Computed values

According to rev-vdW-DF2, SiI2OCH(CH2N(CH3)2)(CH3)/δ-Ni2Si(100) (Ni-terminated, cell axes b < a < c) has an O–Si bond distance in the adsorbate of 1.67 Å and a longest Si-I bond length in the adsorbate of 2.73 Å.